[r2SCAN+U] VTiLiO4 [No. 74]: highest magnetic moment on any atom = 1.49 μB, magnetisation μ_0M = 0.00 T, magnetic energy difference ΔE = E_other − E_FM (lowest-energy other order) = -8 meV per magnetic atom
[r2SCAN] pyrochlore holmium stannate: modulus of elasticity in shear = 104 GPa, E = 262 GPa
[r2SCAN+rVV10] YFe2SiC [Cmcm]: magnetic moment = 0.0 μB per atom
[r2SCAN] Cu40Ba4P16N [No. 1], NSP calculation: atomic volume = 14 A^3/atom
[r2SCAN] ordered HgSe0.5S0.5 [No. 115]: crystal density = 7.66 g cm⁻³, energy relative to the most stable decomposition products = 23 meV atom⁻¹, cohesive energy E_c = 1.83 eV/atom, electronic DOS g(E_F) = 0.01 per eV per atom
[HSE06] LiAsF6 (lithium hexafluoroarsenate) [No. 148]: calculated direct gap E_g^dir = 8.46 eV, calculated energy gap including spin-orbit interaction = 8.41 eV
[r2SCAN] AgBiPtS2 [Cmc21]: magnetic moment = 0.0 μB per atom
[r2SCAN] FeSn2 (iron distannide) [No. 140]: bulk elastic modulus = 81 GPa